We ran PBE0-D3(BJ)//ωB97X-D3(BJ) on the process e⁻ + GeCl2(NH2)2 → GeCl2(NH2) + NH2⁻ (dissociative attachment, gas phase) (remark: not checked against measurements) and found that its thermochemical threshold energy at 0 K is 2.93 eV.

When Li2IrIn in F-43m (r2SCAN structure) is calculated with PBEsol + Boltzmann transport with a constant mean free path (remark: the same calculation in r2SCAN missed its lab check; the mean Hall coefficient's sign depends on the scattering that is assumed), the ordinary weak-field Hall coefficient at 295 K (negative if electron-like) is -0.576 ×10⁻¹⁰ m³/C.

When H interstitial in low-density amorphous InGaZnO4 (5.53 g/cm³) (N = 168 atoms, sample 6, EF − E_CBM = 0, with respect to ½H2) is calculated with HISS (remark: a learned potential made the glass; the activation energy is too high, to judge by measurements), the lowest formation energy plus long-range migration barrier (charge +1) is 0.89 eV.

When V_O near the a-SiO2/a-InGaZnO4 interface, model 2 (2.3 Å into the amorphous InGaZnO4 from interface 1, total charge 0, reaction: the O vacancy + H2 → 2 H on its cations) is calculated with r²SCAN + harmonic transition-state theory (remark: one path at one site in one model; only H's modes are counted; no tunnelling; not checked against measurements), the kinetic isotope effect on the forward rate, hydrogen over deuterium (at 125 °C) is 3.6, the kinetic isotope effect on the forward rate, hydrogen over deuterium (at 400 °C) is 2.6, the kinetic isotope effect on the reverse rate, hydrogen over deuterium (at 125 °C) is 1.8 and the kinetic isotope effect on the reverse rate, hydrogen over deuterium (at 400 °C) is 1.6.

When oxygen vacancy with 2 incorporated hydrogen atoms near the interface of amorphous Al2O3 on amorphous InGa3Zn2O8 (0.8 Å from interface 2 on the amorphous InGa3Zn2O8 side) is calculated with HSE06 (remark: one site in one model; one charge is only metastable; the glass itself may hold the carrier; the passivant doesn't stay bonded at the defect; an unsure charge correction; this method missed its lab check), the transition level above valence band of amorphous InGa3Zn2O8 (+4/+2) is 3.01 eV.

When heavily doped SiGe (F-43m) with 3.12% substitution of Si by P ([P] = 7.3×10²⁰ cm⁻³) (non-SOC calculation, ordered alloy host at its undoped r2SCAN lattice constants, periodic neutral impurity array) is calculated with r²SCAN (remark: not checked against measurements), the band velocity relative to the undoped band's (corrected for the array's band folding, at the Fermi surface) is 0.94, the spectral weight kept by the unfolded band (at the Fermi surface) is 78 %, the share of the band on P (at the Fermi surface) is 7.4 % and the share of the band on the replaced atom before doping (at the Fermi surface) is 1.5 %.

When PdTeI in P42/mmc (r2SCAN structure) is calculated with r²SCAN + Boltzmann transport with a constant relaxation time (remark: this method missed its lab check on Hall coefficients for a constant mean free path; without dispersion, so weakly bound layers or chains may lie too far apart; so anisotropic that a polycrystal's value can lie far from the mean), the ordinary weak-field Hall coefficient at 295 K (negative if electron-like) (field along a) is -1.19 ×10⁻¹⁰ m³/C, the ordinary weak-field Hall coefficient at 295 K (negative if electron-like) (field along c) is -116 ×10⁻¹⁰ m³/C and the ordinary weak-field Hall coefficient at 295 K (negative if electron-like) (averaged over directions) is -39.4 ×10⁻¹⁰ m³/C.

When gaseous TeBr2 (name: tellurium dibromide) is calculated with r²SCAN-D4//ωB97X-D3(BJ) (remark: not checked against measurements), the vertical ionization energy is 8.36 eV, the adiabatic ionization energy is 8.37 eV, the vertical electron affinity is 1.22 eV, the adiabatic electron affinity is 2.86 eV and the anion vertical detachment energy is 3.41 eV.

When the gas-phase reaction Ru(C2H5)Cp(CO)2 → Ru(C2H5)Cp(CO) + CO is calculated with CCSD(T)//PBE0-D3(BJ) (remark: the same calculation in ωB97M-V missed its lab check), the reaction enthalpy at 298 K is 140.3 kJ/mol.

We ran r²SCAN+rVV10 on WCl6 adsorbed on amorphous Al2O3 with 7.2 OH per nm² (coverage 0.90 per nm², intact) (remark: one small patch, and a learned potential made the glass; the surface is metastable, as it has a lower form; a bond of the surface opens) and found that its deformation energy of the surface is 0.02 eV, its deformation energy of the adsorbate is 0.02 eV, its interaction energy of the deformed adsorbate and surface is -0.89 eV and its nonlocal dispersion term of the adsorption energy is -0.52 eV.

We ran RPBE//r²SCAN+rVV10 on the reaction PhSH → SH* + C6H5* (PhSH = benzenethiol) on clean (111) surface of copper (cell footprint 0.88 nm²) (remark: r2SCAN+rVV10 missed its lab check on barriers) and found that its activation barrier (from the adsorbed state) is 1.40 eV and its transition-state energy (relative to the separated reactants) is 1.88 eV.

When the gas-phase reaction MoO(OMe)4 → MoO(OMe)3 + OMe is calculated with a collision-limit estimate on r²SCAN-D4//PBE0-D3(BJ) (remark: not checked against measurements), the log10 of an upper bound on the high-pressure rate constant in s⁻¹ (200 °C) is -11.3, the log10 of an upper bound on the high-pressure rate constant in s⁻¹ (300 °C) is -5.8 and the log10 of an upper bound on the high-pressure rate constant in s⁻¹ (400 °C) is -2.0.